DFT results

| Crystal | Space group | Case | Theory | Remark | Result |
|---|---|---|---|---|---|
| Ca2ZnWO6 | I4/m | constrained to the Sr2ZnWO6 lattice | r2SCAN | - | median energy of optical transitions 7.305 eV |
| tin niobate | C2/c | - | PBEsol | - | median energy of optical transitions 5.324 eV |
| Ni2In-type strontium fluoride | - | - | r2SCAN | - | median energy of optical transitions 14.28 eV |
| LiCa2AgCl6 | R3 | at 2 GPa | LAK | - | median energy of optical transitions 10.08 eV |
| aluminum tetraoxycarbide | Cmc21 | +1% [100] uniaxial strain | r2SCAN | - | median energy of optical transitions 9.741 eV; energy relative to the unstrained structure 0.862 meV/atom; uniaxial stress (+ tensile, − compressive) 2.307 GPa |
| In3GaAl2As6 | Cm | (001) in-plane biaxial strain of +2.4% | PBEsol | - | median energy of optical transitions 3.201 eV; energy relative to the unstrained structure 9.144 meV/atom; avg. in-plane stress (+ = tension) 2.430 GPa |
| HfSi3C4 | Amm2 | Amm2 order | M06-HF | - | median energy of optical transitions 11.71 eV |
| Hf2ZrSiO8 | P-42m | - | r2SCAN | - | median energy of optical transitions 9.739 eV |
| selenium dioxide | Pmc21 | (100) in-plane biaxial strain of +1.5% | rev-vdW-DF2 | doubtful: it relaxed to a cell whose proportions differ from the given one's by over 8% | median energy of optical transitions 6.246 eV; energy relative to the unstrained structure 0.483 meV/atom; avg. in-plane stress (+ = tension) 0.718 GPa |
| ZnLuAlSe4 | I-4 | at 1 GPa | r2SCAN | - | median energy of optical transitions 5.467 eV |
| AuInS2 | Pna21 | - | r2SCAN | - | median energy of optical transitions 5.244 eV |
| Mg3Nb2O8 | C2/m | -2% [100] uniaxial strain | r2SCAN | - | median energy of optical transitions 8.747 eV; energy relative to the unstrained structure 2.363 meV/atom; uniaxial stress (+ tensile, − compressive) -2.995 GPa |
| CaPbP2O8 | C2/c | constrained to the CaGeP2O8 lattice | PBEsol | - | median energy of optical transitions 9.745 eV |
| RbLiGeF6 | P312 | +3% biaxial strain in the (11-20) plane | WC | - | median energy of optical transitions 15.16 eV; energy relative to the unstrained structure 2.900 meV/atom; avg. in-plane stress (+ = tension) 1.200 GPa |
| Ag3GeF7 | R3m | on the lattice of Ag3TiF7 | r2SCAN | - | median energy of optical transitions 9.633 eV |
| H4GeNBr3 | R3 | constrained to the H4GeNCl3 lattice | HSE06+D3 | - | median energy of optical transitions 6.929 eV |
| CsKTeF6 | P312 | +3.6% [0001]/[11-20] shear strain | r2SCAN | - | median energy of optical transitions 9.300 eV; energy relative to the unstrained structure 0.409 meV/atom; shear stress 0.174 GPa |
| SbTeBr | P3m1 | constrained to the SbSeBr lattice | HSE06+BSE | - | median energy of optical transitions 3.191 eV |
| double perovskite Sr2AlTaO6 | Fm-3m | +2% uniaxial strain along [110], other dimensions held | PBEsol | - | median energy of optical transitions 8.741 eV; energy relative to the unstrained structure 4.550 meV/atom; uniaxial stress (+ tensile, − compressive) 6.371 GPa |
| orthorhombic perovskite bismuth indate | Pna21 | (100) in-plane biaxial strain of +1.5% | r2SCAN | - | median energy of optical transitions 6.418 eV; energy relative to the unstrained structure 2.066 meV/atom; avg. in-plane stress (+ = tension) 1.807 GPa |
| calcium metaborate | Cccm | - | r2SCAN | - | median energy of optical transitions 14.13 eV |
| Li4CdN2 | C2/m | -2.4% biaxial strain in the (0001) plane | MN15-L | - | median energy of optical transitions 3.743 eV |
| NaGaTe2 | P-4m2 | constrained to the AgGaTe2 lattice | mBEEF | - | median energy of optical transitions 4.875 eV |
| SnPt2S4Se2 | P3m1 | - | rev-vdW-DF2 | - | median energy of optical transitions 2.301 eV |
| Ca4TeSF4 | Cmmm | - | r2SCAN | - | median energy of optical transitions 6.346 eV |
| 2H-tungsten ditelluride | P63/mmc | +1.5% [11-20] uniaxial strain | r²SCAN+rVV10 | - | median energy of optical transitions 3.530 eV; energy relative to the unstrained structure 2.221 meV/atom; uniaxial stress (+ tensile, − compressive) 1.836 GPa |
| TiPt2Se6 | C2/m | - | r²SCAN+D3(BJ) | - | median energy of optical transitions 2.103 eV |
| cobalt(III) chloride | C2/m | - | AK13 | - | median energy of optical transitions 4.035 eV |
| Ga3Al2P4Sb | R3m | (11-20) in-plane biaxial strain of -1.5% | r2SCAN | - | median energy of optical transitions 4.738 eV; energy relative to the unstrained structure 5.559 meV/atom; avg. in-plane stress (+ = tension) -2.659 GPa |
| AlGa5N5As | P-6m2 | - | r²SCAN+D3(BJ) | - | median energy of optical transitions 5.053 eV |
| boron monoselenide | P-3m1 | - | rev-vdW-DF2 | - | median energy of optical transitions 5.779 eV |
| Ag3PO4 | P-43n | - | SCAN | - | median energy of optical transitions 8.120 eV |